First-principles data

Within HSE06, a Si vacancy close to the SiO2/strained Si0.75Ge0.25(110) interface (in-plane lattice constant of Si) (8.7 Å into the Si0.75Ge0.25 from interface 1, site bonded to 4 Si) (remark: one site in one model; a nearby site is lower; a lower state of another sort isn't counted; this method missed its lab check) is found to have an E_T,vert(0→-1) − E_V(Si0.75Ge0.25) of 0.75 eV, a Franck-Condon shift in the final state of the 0 → -1 charge transition of 0.23 eV, an E_T,vert(-1→0) − E_V(Si0.75Ge0.25) of 0.29 eV, a Franck-Condon shift in the final state of the -1 → 0 charge transition of 0.23 eV and a mass-weighted atomic displacement on charge capture or emission, ΔQ (0/-1) of 4.3 amu^½ Å. Within HSE06, N on Si's site near the interface of pseudomorphic Si0.75Ge0.25 on Si(001) (7.2 Å from interface 1 into the Si, bonded to 4 Si atoms) (remark: one site in one model; this method missed its lab check) is found to have an E_T,vert(0→-1) − E_V(Si0.75Ge0.25) of 0.81 eV, a Franck-Condon shift in the final state of the 0 → -1 charge transition of 0.18 eV, an E_T,vert(-1→0) − E_V(Si0.75Ge0.25) of 0.35 eV, a Franck-Condon shift in the final state of the -1 → 0 charge transition of 0.28 eV and a mass-weighted atomic displacement on charge capture or emission, ΔQ (0/-1) of 2.1 amu^½ Å.